Simulation summary

## orthorhombic Sr3CeS7 (space group #44)
r2SCAN+rVV10 results
bulk elastic modulus: 54 GPa

## tetragonal RbNb4O5F (space group #123)
DFT (r2SCAN) results
bulk elastic modulus: 159 GPa

## W4Mo5 (space group I4/mmm)
DFT (r2SCAN) results
bulk elastic modulus: 295 GPa

## B2 ScAl (space group Pm-3m)
r2SCAN+rVV10 results
bulk elastic modulus: 83 GPa

## full-Heusler ScNi2In
DFT (PBEsol) results
bulk elastic modulus: 136 GPa

## cubic AgAu7 (space group #225)
DFT (r2SCAN) results
bulk elastic modulus: 147 GPa

## double perovskite Sr2InOsO6
DFT (r2SCAN) results
bulk elastic modulus: 163 GPa

## tetragonal AgAl5Se8 (space group #111)
DFT (r2SCAN) results
bulk elastic modulus: 39 GPa

## monoclinic Li2NiMnTi2O8 (space group #12)
r2SCAN+U results
bulk elastic modulus: 131 GPa

## LiSc3O4 (space group Pm-3m)
DFT (r2SCAN) results
bulk elastic modulus: 185 GPa

## monoclinic MnCrF5 (space group #15)
r2SCAN+U results
bulk elastic modulus: 55 GPa

## Li2PdH2 (space group I4/mmm)
r2SCAN+rVV10 results
bulk elastic modulus: 50 GPa

## MnCr2Se2S2 (space group F-43m)
DFT (r2SCAN) results
bulk elastic modulus: 79 GPa

## Sc5AsSe4 (space group Immm)
DFT (r2SCAN) results
bulk elastic modulus: 88 GPa

## V2Si2O7 (space group P-1)
DFT (r2SCAN) results
bulk elastic modulus: 176 GPa

## monoclinic Nb2PtTe6 (space group #12)
r2SCAN+D4 results
bulk elastic modulus: 39 GPa